Crystal & Space group & Method & Theoretical band gap E_g [eV] \\
\hline
ordered Mg0.5Hg0.25Zn0.25S & P3m1 & DD-r2SCANH & 2.6 \\